Simulation summary

Be3ZnS3Te (space group Pm) | DFT-PBEsol | average electron effective mass 0.47 m_e
In2WO6 (space group C2/m, No. 12) | DFT (r2SCAN) | average electron effective mass 0.32 m_e
Ba2InGaO5 (space group Cm, No. 8), (001)-plane biaxial strain: +0.5% | DFT (r2SCAN) | average electron effective mass 0.35 m_e
GeTiO3 (space group Amm2, No. 38) | DFT (r2SCAN) (remark: doubtful) | average electron effective mass 1.21 m_e
C4OS5 (space group Pc, No. 7), at 2 gigapascals | HSE06+D3 | average electron effective mass 1.35 m_e
Rb2LaInO4 (space group P2/m) | N12-SX | average electron effective mass 0.35 m_e
C18H12F4 (space group P-1, No. 2), -2% strain applied along the [010] axis | r²SCAN+D3(BJ) (remark: doubtful) | average electron effective mass 2.09 m_e
Cd2Ge3O8 (space group C2/m, No. 12), -2.4% strain applied along the [100] axis | DFT (r2SCAN) | average electron effective mass 0.26 m_e
RaNiCl6 (space group R-3m, No. 166) | hybrid DFT (HSE06) (remark: doubtful) | average electron effective mass 0.71 m_e
KClF6 (space group R-3m, No. 166), +1.6% (11-20) biaxial strain, out-of-plane dimension fixed | hybrid DFT (HSE06) (remark: doubtful) | average electron effective mass 1.80 m_e
SiH4 (space group C2/c) | mBEEF | average electron effective mass 0.70 m_e
Sr3Ti2O7 (space group Imm2, No. 44), same cell size and shape as Ca3Ti2O7 | DFT (LDA) | average electron effective mass 0.54 m_e